PBEsol ΔSCF on r²SCAN+rVV10 geometries gives a Cl atom (bonded to Ga) of intact adsorbed GaCl3 on clean Ir(111) (0.98 nm⁻² coverage) (remark: its lab check passed, but had no case like this; at best metastable, as a reacted form is lower; a charge-transfer final state, so the main line may lie higher) a Cl 2p3/2 binding energy (referenced to the Fermi level, calibrated to one measured line) of 198.00 eV.
PBEsol ΔSCF on r²SCAN+rVV10 geometries predicts that a Cl atom (in Cl3MoO; bonded to Mo, and to Al of the surface; one of 3 alike) of the adsorbed product of the step MoOCl4 → MoOCl3* + Cl* on clean Al(111) (0.91 nm⁻² coverage) (remark: its lab check passed, but had no case like this; the product may have lower forms) has a Cl 2p3/2 binding energy (referenced to the Fermi level, calibrated to one measured line) of 198.98 eV.
PBEsol ΔSCF on r²SCAN+rVV10 geometries predicts that a Cl atom (bonded to Mo) of intact adsorbed MoCl5 on clean Co(0001) (1.19 nm⁻² coverage) (remark: its lab check passed, but had no case like this; at best metastable, as a reacted form is lower; a charge-transfer final state, so the main line may lie higher) has a Cl 2p3/2 binding energy (referenced to the Fermi level, calibrated to one measured line) of 197.64 eV.
PBEsol ΔSCF on r²SCAN+rVV10 geometries predicts that a Cl atom (bonded to 2 Zn of the surface) of the adsorbed product of the step MoO2Cl* → MoO2* + Cl* (earlier: MoO2Cl2 dissociates at its bond to Cl) on wurtzite (B4) ZnO with a bare (10-10) surface (0.75 nm⁻² coverage) (remark: its lab check passed, but had no case like this; the product may have lower forms) has a binding energy Eb of the chlorine 2p3/2 level with respect to the vacuum level of the surface without adsorbates (calibrated to one measured line) of 203.75 eV.
PBEsol ΔSCF on r²SCAN+rVV10 geometries gives a Cl atom (bonded to 2 Hf of the surface) of reacted Si2Cl6 (split into Cl4Si2 (on Hf and O) and 2 × Cl (on Hf)) on pristine monoclinic HfO2(-111) (0.76 nm⁻² coverage) (remark: its lab check passed, but had no case like this; other products may be lower) a binding energy Eb of the chlorine 2p3/2 level with respect to the vacuum level of the surface without adsorbates (calibrated to one measured line) of 203.52 eV.
HSE06 ΔSCF on r²SCAN+rVV10 geometries predicts that a Cl atom (bonded to Mo; one of 2 alike) of intact adsorbed MoOCl4 on clean (0001)-oriented α-Al2O3 surface (0.73 nm⁻² coverage) (remark: its lab check passed, but had no case like this; partly dissociated, with a bond stretched by over 18%; a bond of the surface opens; less sure, as electrons probably drifted into a level that the hole pulls down; a charge-transfer final state, so the main line may lie higher) has a binding energy Eb of the chlorine 2p3/2 level with respect to the vacuum level of the surface without adsorbates (calibrated to one measured line) of 204.39 eV.
HSE06 ΔSCF on r²SCAN+rVV10 geometries gives a Cl atom (in Cl3Hf; bonded to Hf; one of 3 alike) of the adsorbed product of the step O-H* + HfCl4 → O-HfCl3* + HCl on (111)-oriented silicon with its outermost atoms capped 1:1 by OH (0.87 nm⁻² coverage) (remark: its lab check passed, but had no case like this; an idealized termination; the product may have lower forms) a binding energy Eb of the chlorine 2p3/2 level with respect to the vacuum level of the surface without adsorbates (calibrated to one measured line) of 203.01 eV.
HSE06 ΔSCF on r²SCAN+rVV10 geometries gives a Cl atom (bonded to Zr; accepting an H bond from O; one of 4 alike) of intact adsorbed ZrCl4 on trimethylsilylated α-cristobalite SiO2(101) (2.4 OSiMe3/nm², 2.4 OH/nm²) (0.61 nm⁻² coverage) (remark: its lab check passed, but had no case like this; one of several forms of this termination) a binding energy Eb of the chlorine 2p3/2 level with respect to the vacuum level of the surface without adsorbates (calibrated to one measured line) of 204.04 eV.